Crystal	Symmetry	Case	Theory	Remark	Result
MnVCo4Sn6 intermetallic	Immm	-	DFT (PBEsol)	-	N(E) within ~0.4 eV of EF 0.785 states/eV per atom; spin polarization around the Fermi energy -0.10 %; maximum local spin moment 2.934 μ_B; alloy formation enthalpy from the Cmmm parent compounds MnCo2Sn3 and VCo2Sn3 -9.314 meV/atom
Pd13Ag3 intermetallic	Amm2	Cu_Pd (site 5 of 7), 1 in 26	hybrid DFT (HSE06)	-	N(E) within ~0.4 eV of EF 0.931 states/eV per atom
HfTiMo2N2	Pm	neutral Hf interstitial, 24-atom cell	DFT (PBEsol)	doubtful: the average over energy may be far from the value at the Fermi level itself, and can even change the other way	N(E) within ~0.4 eV of EF 0.504 states/eV per atom
Ti4MoRh11	P4/mmm	middle pair	DFT (PBEsol)	-	N(E) within ~0.4 eV of EF 0.885 states/eV per atom; defect–defect interaction energy (negative if attractive) 0.107 eV
L12 Pt3Ag	Pm-3m	As substituting for Ag, 1 in 8	r²SCAN+SOC	-	N(E) within ~0.4 eV of EF 0.830 states/eV per atom
Y3Ru2Ni intermetallic	P4/mmm	-	DFT (PBEsol)	-	N(E) within ~0.4 eV of EF 0.530 states/eV per atom
L12 GeNi3	Pm-3m	Sb_Ni, 16.7% Sb	DFT-LDA	-	N(E) within ~0.4 eV of EF 0.630 states/eV per atom
cobalt nickel antimonide CoNi2Sb	P4/mmm	V_Co[0], 32-atom cell	DFT (PBEsol)	-	N(E) within ~0.4 eV of EF 0.888 states/eV per atom
Pd5Cu3 intermetallic	Cmmm	V_Pd[0] (site 3 of 3), 32-atom cell	DFT-LDA	-	N(E) within ~0.4 eV of EF 0.943 states/eV per atom
rocksalt SSc	Fm-3m	-	MS2	-	N(E) within ~0.4 eV of EF 0.507 states/eV per atom
PdNiCuIn2 intermetallic	P3m1	-	DFT (r2SCAN)	-	N(E) within ~0.4 eV of EF 0.461 states/eV per atom
Hf2NbGe2	P4/mbm	-	mBEEF	-	N(E) within ~0.4 eV of EF 0.465 states/eV per atom
L1₁-ordered CuPt	-	Sn_Pt, 25% Sn	r²SCAN+SOC	-	N(E) within ~0.4 eV of EF 0.314 states/eV per atom
Ag4CdGe2Se6Te2Zn	Pm	-	SCAN+rVV10	-	N(E) within ~0.4 eV of EF 0.270 states/eV per atom
SrIrNiZn intermetallic	R3m	Ni_i[0], 32-atom cell	LDA (VWN)	-	N(E) within ~0.4 eV of EF 0.733 states/eV per atom
A15 PtV3	-	Mo_V, 1 in 24	hybrid DFT (HSE06)	-	N(E) within ~0.4 eV of EF 0.786 states/eV per atom
BaCu3O4	Cmmm	-	DFT (r2SCAN)	-	N(E) within ~0.4 eV of EF 0.051 states/eV per atom; spin polarization around the Fermi energy 48.79 %; maximum local spin moment 0.567 μ_B
Rh8Pd intermetallic	I4/mmm	B_i[0], 27-atom cell	HISS	-	N(E) within ~0.4 eV of EF 0.872 states/eV per atom
SnSi4C2Ge3	Cm	Bi substituting for Si (next to 2 C), 1 in 12	TASK	-	N(E) within ~0.4 eV of EF 0.132 states/eV per atom
ZrIrPtZn intermetallic	I-4m2	-	DFT (PBEsol)	-	N(E) within ~0.4 eV of EF 0.312 states/eV per atom
MgPt6Bi	P4/mmm	neutral Mg interstitial, 32-atom cell	vdW-DF2	-	N(E) within ~0.4 eV of EF 0.496 states/eV per atom
NbWMo2 intermetallic	P4/mmm	H_i[0], 32-atom cell	hybrid DFT (HSE06)	-	N(E) within ~0.4 eV of EF 0.379 states/eV per atom
AuB2SiV4	Amm2	-	vdW-DF3-opt1	-	N(E) within ~0.4 eV of EF 0.625 states/eV per atom
Cu3S4Sb	Pmn21	Co_Cu (site 1 of 2), 1 in 12	DFT-LDA	-	N(E) within ~0.4 eV of EF 0.458 states/eV per atom